Calculated properties

We ran DFT-PBEsol on a stack of amorphous ZrO2 between TiN(001) electrodes with 5.2 more O per nm² (remark: one small model of the interface) and found that its areal density of electrons transferred to the electrode (Bader) is -5.18 per nm².